| formula | space group | case | theory | valence band maximum below the vacuum level [eV] |
|---|---|---|---|---|
| (010)-oriented orthorhombic In₃GaP₃Sb surface | Amm2 | thickness t = 12.5 Å | hybrid DFT (HSE06) | 4.82 |
| (001)-oriented lacunar spinel V₄GaSe₈ surface | F4̄3m | thickness t = 15.1 Å | hybrid DFT (HSE06) | 5.63 |